Formula  Symmetry  System  Functional  Remark  Result
cubic Ba2AlNbO6 (barium aluminum niobate)  Fm-3m, cubic  N at the O position (N_O)  r2SCAN with HSE06 band edges  -  zero phonon line (electron capture at charge 0) 2.79 eV; relaxation energy (electron capture at charge 0) 1.12 eV; mean phonon energy (electron capture at charge 0) 60 meV; lower bound on the Huang Rhys factor (electron capture at charge 0) 18.8; classical barrier to nonradiative capture (electron capture at charge 0) 0.62 eV; emission peak if radiative (electron capture at charge 0) 1.66 eV
monoclinic Li3NbO4 (lithium orthoniobate)  P2/c, monoclinic  vacant Li site (Va_Li), 2f site at (0.5, 0.87, 0.25)  r2SCAN with HSE06 band edges  further charges may be stable  zero phonon line (electron capture at charge 0) 4.41 eV; relaxation energy (electron capture at charge 0) 1.63 eV; mean phonon energy (electron capture at charge 0) 60 meV; lower bound on the Huang Rhys factor (electron capture at charge 0) 27.3; classical barrier to nonradiative capture (electron capture at charge 0) 1.18 eV; emission peak if radiative (electron capture at charge 0) 2.78 eV
HfSiO4  I41/amd  interstitial N  DD-RSH-CAM  -  zero phonon line (electron capture at charge 0) 4.62 eV; relaxation energy (electron capture at charge 0) 1.81 eV; mean phonon energy (electron capture at charge 0) 85 meV; lower bound on the Huang Rhys factor (electron capture at charge 0) 21.2; classical barrier to nonradiative capture (electron capture at charge 0) 1.09 eV; emission peak if radiative (electron capture at charge 0) 2.81 eV
orthorhombic CaC2O4 (calcium oxalate)  Pmna, orthorhombic  Cl at the O position (Cl_O), Wyckoff site 4h, x = 0, y = 0.47, z = 0.18  r2SCAN with HSE06 band edges  -  zero phonon line (hole capture at charge 0) 2.57 eV; relaxation energy (hole capture at charge 0) 1.15 eV; mean phonon energy (hole capture at charge 0) 138 meV; classical barrier to nonradiative capture (hole capture at charge 0) 0.44 eV; emission peak if radiative (hole capture at charge 0) 1.42 eV; emission width at 300 K (hole capture at charge 0) 0.94 eV
RbGaCr2O8  C2/m  P on Cr's site  r2SCAN with HSE06 band edges  -  zero phonon line (electron capture at charge 0) 2.22 eV; relaxation energy (electron capture at charge 0) 0.88 eV; mean phonon energy (electron capture at charge 0) 73 meV; lower bound on the Huang Rhys factor (electron capture at charge 0) 12.0; classical barrier to nonradiative capture (electron capture at charge 0) 0.50 eV; emission peak if radiative (electron capture at charge 0) 1.33 eV
monoclinic GeAsSe  C2/m, monoclinic  vacant As site (Va_As)  r2SCAN+rVV10 with HSE06 band edges  -  zero phonon line (electron capture at charge 0) 0.75 eV; relaxation energy (electron capture at charge 0) 0.48 eV; mean phonon energy (electron capture at charge 0) 14 meV; lower bound on the Huang Rhys factor (electron capture at charge 0) 35.4; classical barrier to nonradiative capture (electron capture at charge 0) 0.04 eV
monoclinic KBaYSi2O7  P2_1/c, monoclinic  Al at the Si position (Al_Si), Wyckoff 4e, x = 0.33, y = 0.73, z = 0.38  r2SCAN with HSE06 band edges  -  zero phonon line (electron capture at charge 0) 5.34 eV; relaxation energy (electron capture at charge 0) 0.88 eV; mean phonon energy (electron capture at charge 0) 56 meV; lower bound on the Huang Rhys factor (electron capture at charge 0) 15.7; classical barrier to nonradiative capture (electron capture at charge 0) 5.64 eV; emission peak if radiative (electron capture at charge 0) 4.46 eV
trigonal CaMg2As2 (calcium magnesium arsenide)  P-3m1, trigonal  O at the As position (O_As)  r2SCAN with HSE06 band edges  -  zero phonon line (hole capture at charge 0) 1.44 eV; relaxation energy (hole capture at charge 0) 0.42 eV; mean phonon energy (hole capture at charge 0) 38 meV; lower bound on the Huang Rhys factor (hole capture at charge 0) 11.2; classical barrier to nonradiative capture (hole capture at charge 0) 0.60 eV; emission peak if radiative (hole capture at charge 0) 1.01 eV